Computed values

## orthorhombic Ca3Au6Si5Ge [Fmm2, No. 42]
r2SCAN results
remark: doubtful: it includes the strain energy of another functional's geometry
CaAu2Ge2–CaAu2Si2 mixing energy (I4/mmm endmembers as reference): -0.980 meV/atom